InScS2 (space group R-3m) ((0001) plane strained biaxially by -0.5%) was studied in TASK, where its calculated VBM–CBM gap equals 1.05 eV.
Na2In2SiGe3O12 (space group P1) was studied in DFT (LDA) (remark: doubtful: it includes the strain energy of another functional's geometry), where its formation energy from the elements equals -2.22 eV/atom.
Within DFT-r2SCAN, Ga2CuPd (space group P4/mmm) (cell parameters taken from PdCuAl2) (remark: doubtful) is found to have an avg. Fermi velocity v_F of 11.51 10⁵ m/s.
HgInF3 (space group Pm-3m) was studied in evGW@r²SCAN, where its calculated VBM–CBM gap equals 4.35 eV.
AgBaC2 (space group P4/mmm) was studied in HSE12s+SOC (remark: doubtful), where its avg. Fermi velocity v_F equals 2.613 10⁵ m/s.
ZrLuPSe (space group R3m) (cell parameters taken from ScZrPSe) was studied in LAK, where its electronic density of states near the Fermi level (within about 0.2 eV) equals 0.265 states/eV per atom and its avg. Fermi velocity v_F equals 3.420 10⁵ m/s.
Within DFT-PBEsol, PdNb5 (space group Cmmm) ((010) plane strained biaxially by -2%) is found to have an electronic density of states near the Fermi level (within about 0.2 eV) of 0.871 states/eV per atom, a total energy per atom referenced to zero strain of 11.94 meV/atom and a mean in-plane stress σ_∥ (positive = tensile) of -5.528 GPa.
Within DFT-HSE06, GaIr2Mg (space group P4/mmm) (remark: doubtful) is found to have an avg. Fermi velocity v_F of 11.41 10⁵ m/s.
CaGe (space group Cmcm) ((001) plane strained biaxially by +3%) was studied in MACE-MPA-0 (machine-learned potential), where its average volume per atom equals 26.0 Å³ per atom.
BaKSF (space group P4/nmm) was studied in DFT-PBEsol, where its electron effective mass equals 0.88 m_0.
Within PBEsol+D3, ZnCu2Cl4 (space group I-42m) is found to have a formation energy from the elements of -0.76 eV/atom.
Within HISS, AuY2LiO2Te2 (space group P-4m2) (ε_[100] = +2.4%, uniaxial) is found to have a calculated VBM–CBM gap of 1.65 eV.
Within DFT-r2SCAN, Cu2GeO3 (space group Cc) is found to have a hole conductivity effective mass (directional harmonic mean) of 3.554 m_0.
Within DFT (LDA), In2S3 (space group C2/m) (+1% biaxial strain in the (001) plane) is found to have a calculated minimum direct band gap of 0.851 eV. Measurements on unstrained In2S3 (β, I41/amd) find a smallest direct gap of 2.0 eV (300 K, optical).
TaZr3N (space group Pm-3m) was studied in DFT-r2SCAN, where its average volume per atom equals 18.1 Å³ per atom.
Within TASK, Al2In3As3Sb2 (space group R3m) is found to have an electron effective mass of 0.07 m_0.
Within r²SCAN+rVV10, ZrSe2 (space group R-3m) is found to have an average volume per atom of 26.4 Å³ per atom.
Within optB88-vdW, NiIrCa2 (space group R3m) is found to have an electronic density of states near the Fermi level (within about 0.2 eV) of 1.078 states/eV per atom, an avg. Fermi velocity v_F of 2.216 10⁵ m/s and a largest atomic spin magnetic moment of 0.000 Bohr magnetons.
AuSrSF (space group P4/nmm) was studied in BEEF-vdW, where its lowest q = 0 optical phonon frequency ν_opt (minus sign if imaginary) equals -124.4 cm⁻¹.
Within DFT-HSE06, PrTeF (space group P4/nmm) is found to have a net magnetization of 0.67 μ_B/atom.
SnNi2Cu (space group P4/mmm) was studied in DFT-r2SCAN (remark: doubtful: the cell and its end members may not have kept one structure), where its mixing energy relative to Ni3Sn and Cu3Sn in the Pm-3m structure equals -11.07 meV/atom.
Within DFT-r2SCAN, Hg2ZnTeSSe (space group P21) (remark: doubtful: the gap is so narrow that the bands may be inverted) is found to have an electron effective mass of 0.03 m_0.
Ba3SrAu2O4I2 (space group Cm) was studied in DFT-PBEsol, where its average volume per atom equals 26.8 Å³ per atom.
Pd4BaO8 (space group R-3m) was studied in PBEsol+DMFT (remark: doubtful: differences from other cells or methods may come from unequal k-meshes, smearings or other settings), where its calculated VBM–CBM gap equals 0.59 eV.